Computed values

[r2SCAN+rVV10] Nb₂O₅ in non-crystalline form, reaction Nb-O + H2O → Nb-OH + H-O of one molecule with one Nb-O bond, at one 1.86 Å bond picked for a low transition state and for a low product, with the attacked Nb bonded to 5 O, and the leaving O to 2 Nb at an angle of 110° to the bond, in the product (remark: a learned potential made the glass; other bonds change too; the attacked bond doesn't fully break): Bader charge on the attacked Nb atom = 2.86 e, Bader effective charge of the departing O atom = -1.25 e, Bader charge of the oxygen from the molecule = -1.21 e, Bader effective charge of the H atom that undergoes transfer = 0.64 e